Crystal, Symmetry, System, Theory, Remark, Result
decomposition of adsorbed acetylacetonate into CH3C(O)CHC(CH2)O* and H* on Al-terminated Ni2Al3(10-11), -, acac: acetylacetonate, harmonic transition-state theory on RPBE//rev-vdW-DF2, -, "decadic logarithm of the forward rate coefficient in s⁻¹ at 200 °C 4.3; decadic logarithm of the forward rate coefficient in s⁻¹ at 300 °C 5.7; decadic logarithm of the forward rate coefficient in s⁻¹ at 400 °C 6.7; log10 of the reverse rate constant in s⁻¹ at 300 °C, per site at unit coverages 0.8"
Si (elemental silicon), -, "B at a substitutional site next to a Ni interstitial defect, charge 0, spin 1/2, about Cs symmetry, nucleus: Si with 4 Si at 2.36 to 2.44 Å and 1 Ni at 2.44 Å, 2.44 Å from the atom with the most spin, mean of 2 alike", DD-PBE0 on HSE06 geometries, another electronic state than HSE06's; the isotropic part lacks core polarization, ²⁹Si a_iso -5.40 MHz; ²⁹Si anisotropic HFCC A_aniso (A∥ = A_iso + 2A_aniso) -5.11 MHz
amorphous As2Se3, -, "reaction As-Se + HF → As-F + H-Se of one molecule with one As-Se bond, at one 2.43 Å bond picked for a low product, with the attacked As bonded to 3 Se, and the leaving Se to 2 As at an angle of 88° to the bond, in the product", r²SCAN+rVV10, a learned potential made the glass, As–Se distance (attacked atom to leaving atom) 4.21 Å; internuclear distance r between the attacked arsenic and the fluorine of the attacking molecule 1.81 Å; separation of the migrating hydrogen from the molecule-derived fluorine 2.04 Å; internuclear distance r from the migrating H to the leaving-group Se 1.48 Å
"HfSi(210) surface reaction Hf(CH3)2* → Hf(CH2)(CH3)* + H* (Si-terminated slab, cell edges b < c < a)", -, -, harmonic transition-state theory on optB88-vdW//rev-vdW-DF2, the same calculation in rev-vdW-DF2 missed its lab check on barriers, "decadic logarithm of the forward rate coefficient in s⁻¹ at 200 °C 2.9; decadic logarithm of the forward rate coefficient in s⁻¹ at 300 °C 4.7; decadic logarithm of the forward rate coefficient in s⁻¹ at 400 °C 5.9; log10 of the reverse rate constant in s⁻¹ at 300 °C, per site at unit coverages 8.0"
amorphous ternary oxide containing indium and zinc in a mole ratio of 2 to 1, -, "H atom (neighbours In at 1.98 Å (which has 5 O), In at 2.13 Å (5 O); nearest O at 2.60 and 2.64 Å) at an O vacancy holding one H (charge +1; as H on metal; the missing O was bonded to 3 In and 1 Zn; nearest metals In at 1.9 Å, In at 2.3 Å, In at 2.3 Å, Zn at 2.7 Å and In at 3.3 Å)", r2SCAN meta-GGA, "such values missed their lab check, which had only other elements; a learned potential made the glass", ²H C_Q 0.037 MHz; electric field gradient asymmetry parameter 0.34
a bilayer of ZrSSe (Se-Zr-S from the bottom) on ZrSSe (S-Zr-Se from the bottom) sliding from AbC AcB to AbC BaC stacking, -, "sites lettered from the bottom, anions in capitals", r²SCAN+rVV10, not checked against measurements, "a (constrained to the monolayer lattice constant a_ML) 3.733 Å; magnitude of ΔV across a lone ZrSSe layer on this lattice 0.072 V; shift in the vacuum electrostatic potential step, Δ(V_above − V_below) -142.5 mV; switchable vertical polarization in 2D (half the absolute difference in areal dipole density between the two states) 0.631 pC/m; E_b 16.57 meV Å⁻²; potential energy barrier for sliding one layer over the other 13.24 meV per unit cell"
amorphous ternary oxide containing indium and gallium in a mole ratio of 1 to 5, -, "Ga atom (bonded to 5 O; 3.84 Å from the defect) at interstitial H (charge -1; as H on metal; nearest metals Ga at 1.5 Å, Ga at 2.3 Å, Ga at 2.9 Å, Ga at 3.3 Å and In at 3.4 Å)", r2SCAN meta-GGA, such values missed their lab check; a learned potential made the glass; usually not the lowest form at this charge, C_Q(⁷¹Ga) 17.2 MHz; electric field gradient asymmetry parameter 0.81
the reaction Co(CH2CHCH2)(CO)3* → Co(CO)3* + CH2CHCH2* on Co/Si-terminated CoSi(100) precovered with 15.4 H per nm², -, 1.56 nm² cell, harmonic transition-state theory on optB88-vdW//rev-vdW-DF2, "the same calculation in rev-vdW-DF2 missed its lab check on clean surfaces' barriers; an adsorbed state may be short-lived; DFT didn't follow the whole path; may be too fast, as any rise to the separated fragments isn't counted", decadic logarithm of the forward rate coefficient in s⁻¹ at 200 °C 5.9; decadic logarithm of the forward rate coefficient in s⁻¹ at 300 °C 7.3; decadic logarithm of the forward rate coefficient in s⁻¹ at 400 °C 8.2
GaAs (gallium(III) arsenide), -, "Ga antisite on the As site next to a substitutional N impurity at the As site, defect charge 0, Cs point symmetry", r2SCAN meta-GGA, the ground state's spin is unsure; another spin is lower in r2SCAN, average distance between the defect N and its 4 neighbouring Ga atoms in a supercell of 64 lattice sites sampled at a single k-point 2.077 Å; net μ_spin 2 Bohr magnetons
amorphous In-Ga-Zn-O (In:Ga:Zn = 5:1:6), -, "Zn atom (bonded to 4 O; 2.58 Å from the defect) at interstitial H (charge -1; as a hydroxyl; nearest metals Zn at 2.6 Å, In at 2.7 Å, Ga at 2.8 Å, In at 2.9 Å and In at 2.9 Å)", r2SCAN meta-GGA, "not checked against measurements; a learned potential made the glass; it may ionize in a larger cell; metals trap two of the electrons, and in HSE06 such forms are almost never as stable as charge +1; without the cell's charged background, about 0.2 eV higher per unit of positive charge; with the core hole its sign may differ", initial-state contribution to the Zn 1s binding energy shift from the average over Zn atoms in the defect-free film 0.02 eV; change in the atom's initial-state Zn 1s binding energy on introducing the defect 0.17 eV
Al(Me-amd)(C2H5)2 adsorbed on Al/Cu-terminated θ-CuAl2(101), -, "Me-amd: N,N'-dimethylacetamidinate", RPBE//rev-vdW-DF2, the same calculation in rev-vdW-DF2 missed its lab check, "E_ads (negative if bound) 0.19 eV; formation energy ΔE_f with respect to solid aluminum and gaseous CH4, NH3 and H2 7.75 eV"
ScAl, Pm-3m, "neutral Sc vacancy, rich limits set by the pure elements or spontaneous vacancies, ignoring other compounds", optB86b-vdW on r²SCAN geometries, not checked against measurements, formation energy under Sc-rich conditions 1.15 eV; formation energy under Al-rich conditions 0.20 eV
surface reaction CH3OH* → CH2OH* + H* over Ru(10-15) at a Me-amd coverage of 2.4 per nm², -, "1.69 nm² cell, Me-amd: N,N'-dimethylacetamidinate", harmonic transition-state theory on r²SCAN+rVV10//rev-vdW-DF2, the same calculation in rev-vdW-DF2 missed its lab check on clean surfaces' barriers; any barrier to entering the layer is left out, "common logarithm of the reaction probability per surface collision from the gas phase at 300 °C, layer blocking not included -1.2"
amorphous ternary oxide containing gallium and zinc in a mole ratio of 1 to 1, -, "Ga atom (neighbours O at 1.82, 1.83 and 1.88 Å; H at 1.63 Å; nearest metal Ga at 3.03 Å; 1.63 Å from the defect) at an O vacancy holding one H (charge -1; as H on metal; the missing O was bonded to 1 Ga and 2 Zn; nearest metals Ga at 1.7 Å, Zn at 2.0 Å, Zn at 2.3 Å, Zn at 2.8 Å and Ga at 3.6 Å)", r2SCAN meta-GGA, "such values missed their lab check; a learned potential made the glass; it may ionize in a larger cell; metals trap two of the electrons; the sign means little, as η is near 1", C_Q(⁷¹Ga) -9.2 MHz; electric field gradient asymmetry parameter 0.97
β-trisilicon tetranitride, -, "substitutional B impurity at the Si site next to a substitutional C impurity at the Si site, total magnetic moment 1 μB for q = 0 and 0 μB for q = -1, metastable configuration at q = 0", HISS, the pair isn't bound at some charges; this method missed its lab check, acceptor ionization energy (-1/0) 1.26 eV; transition level ε(-1/0) measured down from the CBM 5.37 eV
GaN (gallium(III) nitride), -, "substitutional F impurity at the N site next to a substitutional Sn impurity at the Ga site, charge +1, C1 but nearly Cs symmetry, atom: the defect's F, with 3 Ga as neighbours", r2SCAN meta-GGA, -, "largest principal self-force constant with all other atoms frozen 8.04 eV/Å²; on-site IFC (intermediate axis, other atoms fixed) 6.41 eV/Å²; minimum principal value of the onsite force-constant tensor Φ_ii (all other atoms clamped) 5.91 eV/Å²"
Al-terminated Al3Ti(110) slab with H substituted at one Al site 1.1 Å below the surface, -, "H at the vacancy edge, cost of creating the vacancy included", rev-vdW-DF2, -, Δz of H from the topmost clean-surface atoms (positive outward) -0.17 Å; off-site displacement of H 1.53 Å; shortest H–Ti distance 1.87 Å; shortest H–Al distance 2.00 Å; net charge on hydrogen (Bader partitioning) -0.74 e; maximum atomic displacement d_max in the host 0.17 Å
CH3CH(CH3)OH(ads) → CH3C(CH3)OH(ads) + H(ads) on Mo(110) at a PhEt precoverage of 1.7 nm⁻², -, "1.75 nm² cell, PhEt: ethylbenzene", rev-vdW-DF2, this method missed its lab check on clean surfaces' barriers; the search may have missed a lower arrangement of the layer; any barrier to entering the layer is left out, transition-state energy relative to the gas-phase reactant 0.16 eV
hydroxylated m-HfO2(001) at a bridging OH coverage of 7.6 nm⁻², -, "O atom (bonded to C; accepting an H bond from O) of intact adsorbed CO2, surface concentration Γ = 0.95 nm⁻²", r²SCAN+rVV10, a bond of the surface opens, "oxygen–carbon bond length 1.21 Å; H-bond distance as acceptor, measured to the H on the donor O 2.04 Å; Δz above the uppermost heavy atom of the adsorbate-free surface 2.0 Å"
bare 4H-SiC(11-20), -, "C atom (bonded to H and 2 C; one of 2 alike) of intact adsorbed aniline, coverage 0.93 per nm²", HSE06 ΔSCF on r²SCAN+rVV10 geometries, -, BE(C 1s) relative to E_vac of the surface prior to adsorption (single-line experimental calibration) 289.77 eV; C 1s relative binding energy (substrate line set to zero) 1.87 eV
amorphous ternary oxide containing indium and zinc in a mole ratio of 1 to 3, -, "Zn atom (bonded to 4 O; 3.36 Å from the defect) at an O vacancy (charge 0; the missing O was bonded to 2 In and 1 Zn; nearest metals Zn at 1.2 Å, In at 1.9 Å, In at 2.1 Å, Zn at 3.2 Å and Zn at 3.4 Å)", r2SCAN meta-GGA, such values missed their lab check; a learned potential made the glass, ⁶⁷Zn quadrupole coupling constant (C_Q) 24.0 MHz; electric field gradient asymmetry parameter 0.72
amorphous In-Ga-Zn oxide (In:Ga:Zn = 2:1:3), -, "Zn atom (bonded to 4 O at 1.97 to 2.02 Å), defect-free, quenched sample 5", r²SCAN with semicore states, "such values missed their lab check; a learned potential made the glass; the sign means little, as η is near 1", ⁶⁷Zn quadrupole coupling constant (C_Q) -13.1 MHz
α-aluminium oxide, R-3c, "substitutional Hg impurity at the Al site, charge 0, spin 1/2, about C1 symmetry, nucleus: Al with 6 O at 1.84 to 1.97 Å, 1.89 Å from the atom with the most spin", r²SCAN on HSE06 geometries, the isotropic part lacks core polarization, ²⁷Al Fermi contact coupling A_iso -7.06 MHz; ²⁷Al anisotropic hyperfine constant b (A∥ = a + 2b) 0.32 MHz
amorphous In-Ga-Zn-O (In:Ga:Zn = 2:3:1), -, "O atom (bonded to 1 In and 3 Ga; to 1 In and 2 Ga without the defect; 2.67 Å from the defect) at an O vacancy with one H 6.0 Å away (charge -1; as H on metal; the missing O was bonded to 1 In and 2 Ga; the metals nearest to the vacant site are In at 2.0 Å, Zn at 2.3 Å, Ga at 2.5 Å, Ga at 3.0 Å and In at 3.1 Å)", r2SCAN meta-GGA, "not checked against measurements; a learned potential made the glass; it may ionize in a larger cell; metals trap two of the electrons, and in HSE06 such forms are almost never as stable as charge +1; without the cell's charged background, about 0.2 eV higher per unit of positive charge; with the core hole its sign may differ", initial-state contribution to the O 1s binding energy shift from the average over O atoms in the defect-free film 0.79 eV; change in the atom's initial-state O 1s binding energy on introducing the defect 0.84 eV